First-principles data

We ran r2SCAN + Boltzmann transport on Cl/RhAl(110), CsCl-type substrate, one adsorbed Cl atom per cell (surface area per cell: 100 Å²) (remark: this method missed its lab check on pure metals; a wider cell would probably scatter more) and found that its 1 - p (0 for a specular surface) is 0.204, its resistivity size-effect coefficient per surface, Δρ × t, thick-film limit, average over current directions is 5.78 μΩ cm nm, its dρ/d(1/t) per surface in the thick-film limit, J ∥ [001] is 5.53 μΩ cm nm, its dρ/d(1/t) per surface in the thick-film limit, J ∥ [11̄0] is 6.09 μΩ cm nm, its diffuse electron scattering cross section per defect is 10.2 Å² and its rise in ρd above the clean-surface value, normalised to one defect per nm² is 2.89 μΩ cm nm.